At the r2SCAN molecular dynamics level, a recoil event initiated on the indium sublattice of InGaAs$_2$ (CuAu-ordered zinc blende structure, bonded to 4 As, 144-atom cell at 0 K, kicked along [-0.48 -0.73 1], 14° from pointing at a bonded neighbour, on a line that passes 0.6 Å from the As atom 2.5 Å ahead, one trajectory after a recoil of 10.9 eV) shows a PKA displacement magnitude Δr(t = 841.11 fs) of 0.96 angstrom.